Task: estimate the r2SCAN meta-GGA result for near-interface Mg_Zn in an a-HfO2/a-InGaZn4O7 stack (2.3 Å from interface 1 on the amorphous InGaZn4O7 side) (remark: one site in one model; shallow levels aren't counted).
Answer: charge state stable throughout the band gap of amorphous InGaZn4O7 0.00 e